When the NaAcPo<sub>2</sub>(11-20) surface (#166) (12.0 Å film) is calculated with optPBE-vdW, the calculated band gap is 1.0 eV.

We ran LDA on the CuAu<sub>2</sub>Te<sub>4</sub>(1 1 0) surface (#12) (7.9 Å film) and found that its calculated band gap is 0.0 eV.

When the ordered MgSe<sub>0.5</sub>Te<sub>0.5</sub>(1 1 0) surface (#122) (4.4 Å film) is calculated with optB86b-vdW, the calculated band gap is 2.9 eV.

When Fe<sub>4</sub>CoPt<sub>2</sub>Ni (#99) is calculated with PBEsol+DMFT, the calculated band gap is 0.0 eV.

We ran LDA on a (001)-oriented film of ScNbGe (about 7 Å thick (on the ordered crystal's own axes)) and found that its calculated band gap is 0.0 eV.

When a (11-20)-oriented film of SrCu (about 8 Å thick, with Au for the outermost Cu) is calculated with HSE06, the calculated band gap is 0.0 eV.

When VZn2CdGa3 (C2/m) is calculated with HSE06, the calculated band gap is 0.0 eV.

When the YCuO<sub>3</sub>(1 0 0) surface (#62) (6.2 Å film) is calculated with HSE06, the calculated band gap is 1.8 eV.

When Ga<sub>2</sub>Al<sub>2</sub>N<sub>3</sub>P (#160) is calculated with HSE06, the calculated band gap is 0.0 eV.

When Cr<sub>2</sub>GaC (#160) is calculated with HSE06, the calculated band gap is 0.0 eV. As measured, Cr2GaC (Cr2AlC type, P63/mmc) has a band gap of 0 eV (a metal, no gap).

When the CsZnAs(11-20) surface (#187) (6.3 Å film) is calculated with HSE06, the calculated band gap is 1.7 eV.

We ran vdW-DF2 on Sc<sub>3</sub>MnRu<sub>2</sub> (#123) and found that its calculated band gap is 0.0 eV.